Calculated properties

1. Ag2CrF7 in C2/c, No. 15: r²SCAN+U electron density of states mass 9.2 m_e, effective density of conduction states at 300 K 7e+20 per cm³, distance to the next conduction band of its spin 0.00 eV, distance to the conduction bottom of the other spin 2.64 eV, hole mass 3.3 m_e, hole density of states mass 3.5 m_e
2. NaAlNpO5 in C2/c, No. 15: r2SCAN volume 13.9 Å³/atom
3. CaBiSe2F in P4/nmm: r²SCAN shifted to the HSE06 gap+SOC refractive index at long wavelengths 4.61, electronic permittivity 21.2, birefringence at long wavelengths 2.424, birefringence at 589 nm 0.754, onset of direct absorption at 1 per μm 0.46 eV, calculated onset above band gap 0.01 eV
4. Ba3AuIn3Ge2 in P-62m, No. 189: r2SCAN mean Bader basin volume (Ba) 27.5 Å³, mean Bader basin volume (Au) 30.7 Å³, mean Bader basin volume (In) 28.1 Å³, mean Bader basin volume (Ge) 33.0 Å³
5. PbRhTeO6 in P-31c, No. 163: r2SCAN elastic constant (C11) 220 GPa, elastic constant (C12) 110 GPa, elastic constant (C13) 54.6 GPa, elastic constant (C33) 92.6 GPa, elastic constant (C44) 41.4 GPa, elastic constant (C15) 14.4 GPa
6. RbAcPtO3 in C2/m, No. 12: r2SCAN volume 18.0 Å³/atom
7. LiMgMoCl6 in P-31c, No. 163: r²SCAN+U shifted to the HSE06 gap onset of direct absorption at 1 per μm 3.89 eV, calculated onset above band gap 0.26 eV, onset of direct absorption at 10 per μm 4.86 eV, direct absorption at 589 nm 0.00 per μm, efficiency of an ideal solar cell 0.5 μm thick by direct absorption 0.2 %
8. Ti2CSe in P63/mmc: r2SCAN field gradient Vzz (Ti) 1.12 ×10²¹ V/m², field gradient's asymmetry (Ti) 0.00, quadrupole coupling size (Ti) 6.70 MHz, highest NQR line (Ti) 1.44 MHz, field gradient Vzz (C) 0.29 ×10²¹ V/m², field gradient's asymmetry (C) 0.00